Computed values

## low-density amorphous InGaZnO4 (5.53 g/cm³), Ga atom (bonded to 4 O at 1.83 to 1.96 Å), sample 8, generated by quenching, no defect introduced
r2SCAN results
remark: such values missed their lab check; a learned potential made the glass
C_Q(⁷¹Ga): 22.2 MHz
EFG asymmetry parameter η: 0.77